Calculated properties

- YNbO4 (yttrium niobium oxide) [P-4m2, No. 115]: DFT (PBE) (remark: doubtful) electron effective mass 0.64 m_e
- KSbO3 [R-3], +2.25% shear strain between [0001] and [11-20]: DFT (LDA) electron effective mass 0.43 m_e
- ordered SnS0.5Se1.5, 2D form: DFT (LDA) electron effective mass 0.31 m_e
- Cu2BrI [R3m]: DFT (PBEsol) electron effective mass 0.14 m_e
- Ga3Al3P5As [Pmm2, No. 25]: DFT (PBE) (remark: doubtful) electron effective mass 0.19 m_e
- MoSSe [P-6m2, No. 187], biaxially strained by +2% in the (0001) plane: GFN1-xTB (tight binding) (remark: doubtful: it relaxed to a cell whose proportions differ from the given one's by over 8%) electron effective mass 0.80 m_e
- Ca2Mg2OF6 [Pmmn, No. 59], biaxially strained by -1% in the (001) plane: DFT (PBEsol) electron effective mass 0.51 m_e
- LuGa3O6 (lutetium gallium oxide) [Cm, No. 8]: mBJ electron effective mass 0.42 m_e
- Y2GeTiO6 [R32, No. 155]: DFT (PBEsol) (remark: doubtful) electron effective mass 2.66 m_e
- InGa2N3 (indium gallium nitride) [P3m1, No. 156], +3% equibiaxial strain in (0001), other strain components zero: GLLB-SC electron effective mass 0.11 m_e
- GaIn3N4 [Pm]: DFT (r2SCAN) electron effective mass 0.05 m_e
- ordered Al0.25In0.5Ga0.25N [Cm, No. 8]: TPSS electron effective mass 0.09 m_e
- Ba2AlTaO6 (barium aluminum tantalum oxide) [Fm-3m, No. 225]: DFT (r2SCAN) electron effective mass 0.93 m_e
- YGa5N6 (yttrium gallium nitride) [Cm, No. 8]: revPBE electron effective mass 0.19 m_e
- Zr2SiN4 [I-42d, No. 122]: DFT (PBEsol) electron effective mass 0.59 m_e
- ScGe2SbTe5 [P3m1, No. 156]: revTPSS (remark: doubtful) electron effective mass 0.57 m_e
- Bi3InS3Se3 [R3m, No. 160]: revPBE+D3(BJ) electron effective mass 0.19 m_e
- MgCd2Zn2Te5 [Imm2], +1% biaxial strain in the (001) plane: DFT (LDA) electron effective mass 0.08 m_e
- ordered In0.25Sc0.5Al0.25N [P-4m2, No. 115], +1.5% equibiaxial strain in (001), other strain components zero: AM05 electron effective mass 0.30 m_e
- ordered WSe0.25S1.75 [Cm, No. 8], -3.6% equibiaxial strain in (100), other strain components zero: PBE+D3(BJ) (remark: doubtful) electron effective mass 0.39 m_e
- Ti2Si3C5 [P3m1]: DFT (PBEsol) electron effective mass 0.70 m_e
- TiSiC2 [P3m1, No. 156]: DFT (PBE) (remark: doubtful) electron effective mass 0.93 m_e
- ordered Hf0.75Zr0.25O2 [P-1, No. 2]: WC electron effective mass 0.88 m_e
- SrPbZr2O6 (strontium lead zirconium oxide) [Pmm2, No. 25]: DFT (LDA) (remark: doubtful) electron effective mass 1.21 m_e
- alpha-GaN, biaxially strained by +2% in the (0001) plane: DFT (PBE) electron effective mass 0.14 m_e [observed: unstrained GaN (wurtzite, P63mc): electron mass 0.2 m_e (at band edge)]
- MgO [Fm-3m], -1.5% uniaxial strain along [110]: GLLB-SC electron effective mass 0.41 m_e
- SnWO5 (tin tungsten oxide) [Pmc2_1, No. 26]: DFT (PBE) electron effective mass 0.76 m_e
- Sr2ZnN2 (strontium zinc nitride) [I4/mmm, No. 139], biaxially strained by +2% in the (100) plane: GLLB-SC electron effective mass 0.41 m_e
- Mg3Cd2O5 [I4/mmm]: DFT (PBEsol) electron effective mass 0.23 m_e
- C [Fd-3m], -2% biaxial strain in the (001) plane: PBE+D3 electron effective mass 0.40 m_e [observed: unstrained C (diamond, Fd-3m): electron mass 0.386 m_e (single crystal, conductivity, time-resolved cyclotron resonance)]
- BrF3 [Cmc2_1, No. 36], biaxially strained by -0.5% in the (001) plane: PBE+D3(BJ) electron effective mass 1.48 m_e
- Ag6ScAl5O12 (silver scandium aluminum oxide) [P-31m, No. 162]: DFT (PBEsol) electron effective mass 0.49 m_e